First-principles data

Rb(NH3)2S (C2/c)
functional: r²SCAN+rVV10
formation enthalpy: -0.47 eV/atom

Tl2PbCeS4 (P2/m)
functional: r²SCAN+rVV10
6s-projected electron count per Tl site in the occupied bands: 1.9
Tl 6s-band center vs. VBM (occupied states): -4.54 eV
6p-projected electron count per Tl site in the occupied bands: 0.9
6s-projected electron count per Pb site in the occupied bands: 1.9
Pb 6s-band center vs. VBM (occupied states): -6.79 eV
6p-projected electron count per Pb site in the occupied bands: 1.5

HoB12 (Fm-3m)
functional: r2SCAN
ε_2^inter(3 eV): 9.2
ε_2^inter(5 eV): 6.8

LaZr3 (P4/mmm)
functional: r2SCAN
σ_abs/V for a small spherical nanoparticle in water at λ = 400–700 nm: 15 μm²/μm³
σ_abs/V for a small spherical nanoparticle in water at λ = 700–1350 nm: 3.3 μm²/μm³

CaP2N4 (Cc)
functional: GW (G0W0 from r²SCAN)
calculated minimum direct energy gap: 6.10 eV
quasiparticle renormalization factor Z at the VBM: 0.80
renormalisation factor Z at the conduction-band minimum: 0.84

Ba2FeWO6 (Immm)
functional: r²SCAN+U
net magnetic moment μ: 0.00 μB/atom

Y4Al4O11 (P1)
functional: r2SCAN
4d-projected electron count per Y site in the occupied bands: 1.3
Y 4d-band center vs. VBM (occupied states): -5.63 eV
3p-projected electron count per Al site in the occupied bands: 0.8
Al 3p-band center vs. VBM (occupied states): -6.33 eV
2p-projected electron count per O site in the occupied bands: 5.1
O 2p-band center vs. VBM (occupied states): -5.64 eV

Na3H5Se4O16 (P-1)
functional: r²SCAN shifted to the HSE06 gap
refractive index at 589 nm in a direction 49° from the a axis: 1.60
refractive index at 589 nm in a direction 41° from the a axis: 1.62
RI at 589 nm (53° from the c axis): 1.65

C12H11N2O8V (P2_1/m)
functional: r²SCAN+rVV10
formation enthalpy: -0.63 eV/atom

YScSbSe (R3m)
functional: r²SCAN+rVV10
partial DOS of Y 4d states at E_F per eV and Y atom: 0.92
partial DOS of Sc 3d states at E_F per eV and Sc atom: 0.60
partial DOS of Sb 5s states at E_F per eV and Sb atom: 0.006
partial DOS of Sb 5p states at E_F per eV and Sb atom: 0.093
partial DOS of Se 4p states at E_F per eV and Se atom: 0.046

GeTe (Pmmn)
functional: r²SCAN+rVV10
EFG V_zz (Ge): 0.95 ×10²¹ V/m²
electric field gradient asymmetry η at the germanium nucleus: 0.60
Ge quadrupolar coupling constant C_Q (absolute value): 4.50 MHz
frequency of the uppermost Ge NQR line: 0.727 MHz
EFG V_zz (Te): 2.36 ×10²¹ V/m²
electric field gradient asymmetry η at the tellurium nucleus: 0.91

α-K2Hg3Ge2S8
functional: r²SCAN+rVV10
calculated band gap E_g: 1.72 eV
measured: band gap = 2.64 eV (α, orthorhombic)

Eu2NH (R-3m)
functional: r2SCAN
formation enthalpy: -0.94 eV/atom

CaPdAu2Ga4 (R-3m)
functional: r2SCAN
bare plasma frequency ω_pl: 6.42 eV
square root of the mean-square Fermi velocity: 9.06 ×10⁵ m/s
ρ_0λ product: 11.4 ×10⁻¹⁶ Ω m²
minimum unscreened plasma frequency: 2.63 eV
largest principal plasma frequency: 7.64 eV
product of bulk resistivity and mean free path (ρ_0λ) along the optimal axis: 8.29 ×10⁻¹⁶ Ω m²

Sc2VMoO6 (R3)
functional: r²SCAN+U
2p-projected electron count per O site in the occupied bands: 5.0
O 2p-band center vs. VBM (occupied states): -4.02 eV

Ti6IrZn (Pm-3)
functional: r2SCAN
ε_2^inter(3 eV): 12
ε_2^inter(5 eV): 9.4